Computed values

compound & symmetry & theory & result \\
\hline
LiMnPO4 & Pna21 & HSE06 hybrid DFT & E$_{f}$ -2.39 eV atom⁻¹ \\
TlZnVO4 & P63 & r2SCAN meta-GGA & calculated bandgap 3.59 eV \\
KFe(CN)$_{3}$ & R3m & r2SCAN meta-GGA & E$_{f}$ -0.16 eV atom⁻¹ \\
rubidium silver gold carbide Rb$_{2}$AgAuC$_{4}$ & I4/mmm & r2SCAN meta-GGA & r2SCAN-calculated ε$_{inf}$ 3.40 \\
Ti-Pb-Bi compound Ti$_{6}$PbBi & F4$_{1}$32 & r2SCAN meta-GGA & E$_{f}$ -0.17 eV atom⁻¹ \\
zirconium iron cobalt antimonide Zr$_{2}$FeCoSb$_{2}$ & I$\bar{4}$2d & DFT (PBE) & E$_{f}$ -0.60 eV atom⁻¹ \\
CrB4 & Pnnm & r2SCAN meta-GGA & magnetic moment 0.00 μB/atom \\
Ta-W-Sn compound Ta$_{4}$W$_{5}$Sn & R$\bar{3}$m & r2SCAN meta-GGA & B$_{0}$ 245 GPa \\